Hf₅Co₂Pt intermetallic (I4/mcm) was studied in r2SCAN meta-GGA, where its reflectivity for light of wavelength 450 nm equals 52 %, its reflectivity for light of wavelength 550 nm equals 56 %, its reflectivity for light of wavelength 633 nm equals 58 % and its reflectivity for light of wavelength 650 nm equals 58 %. Within r²SCAN+rVV10, NbS₂ (niobium sulfide) (R3̄m) is found to have a reflectivity for light of wavelength 450 nm of 18 %, a reflectivity for light of wavelength 550 nm of 31 %, a reflectivity for light of wavelength 633 nm of 45 % and a reflectivity for light of wavelength 650 nm of 46 %. NbRh₄Al₅ intermetallic (P4/mmm) was studied in r2SCAN meta-GGA, where its reflectivity for light of wavelength 450 nm equals 44 %, its reflectivity for light of wavelength 550 nm equals 49 %, its reflectivity for light of wavelength 633 nm equals 54 % and its reflectivity for light of wavelength 650 nm equals 55 %. Within r2SCAN meta-GGA, AgPd6Se8 (R-3) is found to have a reflectivity for light of wavelength 450 nm of 52 %, a reflectivity for light of wavelength 550 nm of 55 %, a reflectivity for light of wavelength 633 nm of 54 % and a reflectivity for light of wavelength 650 nm of 54 %. Within r2SCAN meta-GGA, TaPd3Au4 (C2/m) is found to have a reflectivity for light of wavelength 450 nm of 62 %, a reflectivity for light of wavelength 550 nm of 63 %, a reflectivity for light of wavelength 633 nm of 59 % and a reflectivity for light of wavelength 650 nm of 59 %. Within r2SCAN meta-GGA, LaMg₆Zn₆ intermetallic (Immm) is found to have a reflectivity for light of wavelength 450 nm of 71 %, a reflectivity for light of wavelength 550 nm of 77 %, a reflectivity for light of wavelength 633 nm of 78 % and a reflectivity for light of wavelength 650 nm of 78 %. RhPtAuIn intermetallic (F4̄3m) was studied in r2SCAN meta-GGA, where its reflectivity for light of wavelength 450 nm equals 53 %, its reflectivity for light of wavelength 550 nm equals 51 %, its reflectivity for light of wavelength 633 nm equals 56 % and its reflectivity for light of wavelength 650 nm equals 56 %. Within r2SCAN meta-GGA, Ag₅MgS₄ (silver magnesium sulfide) (Immm) is found to have a reflectivity for light of wavelength 450 nm of 25 %, a reflectivity for light of wavelength 550 nm of 20 %, a reflectivity for light of wavelength 633 nm of 18 % and a reflectivity for light of wavelength 650 nm of 17 %. Au₈InGa₂ intermetallic (C2/m) was studied in r2SCAN meta-GGA, where its reflectivity for light of wavelength 450 nm equals 69 %, its reflectivity for light of wavelength 550 nm equals 72 %, its reflectivity for light of wavelength 633 nm equals 73 % and its reflectivity for light of wavelength 650 nm equals 74 %. YCu₂S₃ (yttrium copper sulfide) (C2/m) was studied in r2SCAN meta-GGA, where its reflectivity for light of wavelength 450 nm equals 24 %, its reflectivity for light of wavelength 550 nm equals 23 %, its reflectivity for light of wavelength 633 nm equals 17 % and its reflectivity for light of wavelength 650 nm equals 16 %. BaAg₂Au intermetallic (R3̄m) was studied in r2SCAN meta-GGA, where its reflectivity for light of wavelength 450 nm equals 49 %, its reflectivity for light of wavelength 550 nm equals 55 %, its reflectivity for light of wavelength 633 nm equals 60 % and its reflectivity for light of wavelength 650 nm equals 60 %. Within r2SCAN meta-GGA, Rh₂Ga intermetallic (I4/mmm) is found to have a reflectivity for light of wavelength 450 nm of 55 %, a reflectivity for light of wavelength 550 nm of 66 %, a reflectivity for light of wavelength 633 nm of 63 % and a reflectivity for light of wavelength 650 nm of 63 %. Within r2SCAN meta-GGA, Sr2Pd4Ge3Bi (P-4m2) is found to have a reflectivity for light of wavelength 450 nm of 37 %, a reflectivity for light of wavelength 550 nm of 63 %, a reflectivity for light of wavelength 633 nm of 68 % and a reflectivity for light of wavelength 650 nm of 68 %. Within r2SCAN meta-GGA, BaAu₅Ga₃ intermetallic (Cmcm) is found to have a reflectivity for light of wavelength 450 nm of 57 %, a reflectivity for light of wavelength 550 nm of 63 %, a reflectivity for light of wavelength 633 nm of 66 % and a reflectivity for light of wavelength 650 nm of 67 %. Within r2SCAN meta-GGA, Y4Mg (R-3m) is found to have a reflectivity for light of wavelength 450 nm of 52 %, a reflectivity for light of wavelength 550 nm of 57 %, a reflectivity for light of wavelength 633 nm of 58 % and a reflectivity for light of wavelength 650 nm of 58 %. Ga₂SnBi intermetallic (P2₁/m) was studied in r²SCAN+rVV10, where its reflectivity for light of wavelength 450 nm equals 79 %, its reflectivity for light of wavelength 550 nm equals 84 %, its reflectivity for light of wavelength 633 nm equals 87 % and its reflectivity for light of wavelength 650 nm equals 87 %. MgIr₂Ge (magnesium iridium germanide) (Fm3̄m) was studied in r2SCAN meta-GGA, where its reflectivity for light of wavelength 450 nm equals 47 %, its reflectivity for light of wavelength 550 nm equals 47 %, its reflectivity for light of wavelength 633 nm equals 51 % and its reflectivity for light of wavelength 650 nm equals 52 %. Within r2SCAN meta-GGA, Sr₂RhPtSn₄ intermetallic (Amm2) is found to have a reflectivity for light of wavelength 450 nm of 44 %, a reflectivity for light of wavelength 550 nm of 43 %, a reflectivity for light of wavelength 633 nm of 43 % and a reflectivity for light of wavelength 650 nm of 43 %. Within r2SCAN meta-GGA, Y3Ni4B4N3 (I4/mmm) is found to have a reflectivity for light of wavelength 450 nm of 37 %, a reflectivity for light of wavelength 550 nm of 40 %, a reflectivity for light of wavelength 633 nm of 39 % and a reflectivity for light of wavelength 650 nm of 39 %. Sc₃ZrC₂S₂ (P3m1) was studied in r2SCAN meta-GGA, where its reflectivity for light of wavelength 450 nm equals 40 %, its reflectivity for light of wavelength 550 nm equals 41 %, its reflectivity for light of wavelength 633 nm equals 37 % and its reflectivity for light of wavelength 650 nm equals 37 %. MgVRh intermetallic (P4/nmm) was studied in r2SCAN meta-GGA, where its reflectivity for light of wavelength 450 nm equals 58 %, its reflectivity for light of wavelength 550 nm equals 61 %, its reflectivity for light of wavelength 633 nm equals 66 % and its reflectivity for light of wavelength 650 nm equals 67 %. Within r2SCAN meta-GGA, Sc₂Zn₂In intermetallic (Cmmm) is found to have a reflectivity for light of wavelength 450 nm of 42 %, a reflectivity for light of wavelength 550 nm of 46 %, a reflectivity for light of wavelength 633 nm of 50 % and a reflectivity for light of wavelength 650 nm of 50 %. Within r2SCAN meta-GGA, Mg5ZnIn8 (I-4) is found to have a reflectivity for light of wavelength 450 nm of 85 %, a reflectivity for light of wavelength 550 nm of 83 %, a reflectivity for light of wavelength 633 nm of 83 % and a reflectivity for light of wavelength 650 nm of 83 %. ScNiIr2B (P4/mmm) was studied in r2SCAN meta-GGA, where its reflectivity for light of wavelength 450 nm equals 50 %, its reflectivity for light of wavelength 550 nm equals 54 %, its reflectivity for light of wavelength 633 nm equals 56 % and its reflectivity for light of wavelength 650 nm equals 56 %.